Computed values

Q: What does r²SCAN+rVV10 give for the reaction AcOH → C2H3O2* + H* (by C-H scission; AcOH = acetic acid) on pristine Ru(0001) (1.01 nm² periodic slab model)?
A: The QTAIM charge of the reacting Ru atom at the transition state is 0.04 e, the QTAIM charge of the reacting C atom at the transition state is -0.08 e and the QTAIM charge of the reacting H atom at the transition state is -0.02 e.